crystal & case & theory & remark & result \\
\hline
SiH3SiHSiH3 adsorbed on Co/Si-terminated CoSi(100) precovered with 8.5 Cl per nm² & 1.17 nm² cell & rev-vdW-DF2 & the surface itself rearranges; the layer rearranges into a higher form than its reference, and a lower one may exist & nearest-neighbour Si_ads–Co_surf distance 2.31 Å; minimum Si(ads)-Si(surf) bond distance 2.57 Å; nearest-neighbour H_ads–Co_surf distance 1.55 Å; largest Si-H bond length inside the adsorbate 1.73 Å; longest intra-adsorbate Si-Si bond length 2.47 Å \\
SiH₃ adsorbed on Si-terminated CoSi₂(111) precovered with 2.7 (Cp) per nm² & supercell area of 1.49 nm² & rev-vdW-DF2 & the search may have missed a lower arrangement of the layer & nearest-neighbour Si_ads–Co_surf distance 2.32 Å; minimum Si(ads)-Si(surf) bond distance 2.83 Å; largest Si-H bond length inside the adsorbate 1.51 Å \\